Calculated properties

Task: estimate the PET-OMat-S (machine-learned potential) result for Cr2TiNbHf2N6 (space group C2) (remark: doubtful: the cell and its end members may not have kept one structure).
Answer: energy of mixing from CrTiHfN3 and CrNbHfN3 in the Imm2 structure 0.663 meV/atom